AlB2-type ZrB2 (P6/mmm, No. 191), substitutional Zn impurity at the Zr site (ZnZr), 1/8 substitution / DFT (PBEsol) / substitution energy 5.00 eV
akimotoite (MgSiO3), substitutional Ir impurity at the Mg site (IrMg), 1/14 substitution / DFT (PBEsol) / substitution energy 8.48 eV
rhombohedral Sr2PtNiO6 (strontium platinum nickel oxide) (R-3, No. 148), substitutional La impurity at the Sr site (LaSr), 1/6 substitution / DFT (PBEsol) (remark: doubtful) / substitution energy -3.02 eV
Pd6Sn2P (P31m), Al substituting for Sn, 1 in 12 / SevenNet-l3i5 (machine-learned potential) / substitution energy -0.96 eV
orthorhombic intermetallic Ca2Au3Ga4Al (C222, No. 21), substitutional Sn impurity at the Ga site (SnGa) (site 2 of 3), 1/12 substitution / MS-B86bl (remark: doubtful: it includes the strain energy of another functional's geometry) / substitution energy 0.22 eV
NbIrCu4 (F-43m), Zn substituting for Cu, 1 in 16 / r2SCAN meta-GGA / substitution energy -0.22 eV
rhombohedral Sn2Ge4Te7 (R-3m, No. 166), substitutional In impurity at the Ge site (InGe) (site 2 of 2), 1/16 substitution / rVV10 / substitution energy -0.37 eV
mitrofanovite Pt3Te4, substitutional Sc impurity at the Pt site (ScPt) (next to 3 Pt and 3 Te), 1/12 substitution / vdW-DF2 / substitution energy -1.37 eV
tetragonal intermetallic Fe2Pd9Bi (P4/mmm, No. 123), substitutional Cu impurity at the Pd site (CuPd) (site 2 of 4), 1/18 substitution / DFT (PBEsol) / substitution energy 0.17 eV
trigonal intermetallic NbMo3Fe8 (P3m1, No. 156), substitutional Ni impurity at the Fe site (NiFe) (site 4 of 4), 1/24 substitution / HSE06 hybrid DFT (remark: doubtful: it includes the strain energy of another functional's geometry) / substitution energy -0.37 eV
Nb6IrSn (Pm-3), Zn substituting for Sn, 1 in 4 / HSE06 hybrid DFT (remark: doubtful: it includes the strain energy of another functional's geometry) / substitution energy 0.32 eV
cubic intermetallic ScCu5 (F-43m, No. 216), substitutional Lu impurity at the Sc site (LuSc), 1/4 substitution / AM05 (remark: doubtful: it includes the strain energy of another functional's geometry) / substitution energy -0.08 eV
trigonal intermetallic Ti2WRu6Al3 (P-3m1, No. 164), substitutional Hf impurity at the Ti site (HfTi), 1/6 substitution / DFT (PBEsol) / substitution energy 0.22 eV
cubic intermetallic LiLaPtSn (F-43m, No. 216), substitutional Ni impurity at the Pt site (NiPt), 1/8 substitution / r2SCAN meta-GGA / substitution energy 1.47 eV
orthorhombic In2Ga2As3Sb (Pmm2, No. 25), substitutional Ge impurity at the Ga site (GeGa) (next to 4 As), 1/8 substitution / HSE06 hybrid DFT (remark: doubtful) / substitution energy 1.58 eV
orthorhombic ordered MgS0.25Te0.75 (Pmm2, No. 25), substitutional Cl impurity at the S site (ClS), 1/4 substitution / BLYP (remark: doubtful: it includes the strain energy of another functional's geometry) / substitution energy 1.34 eV